First-principles data

Q: What does BEEF-vdW give for In<sub>2</sub>Ru<sub>2</sub>LaB (space group #123)?
A: The DOS within ~0.2 eV of E<sub>F</sub> is 0.386 states/eV per atom.